{"compound": "GaNiP", "space_group": "F4̄3m, no. 216", "method": "DFT-PBEsol", "bulk elastic modulus [GPa]": 139}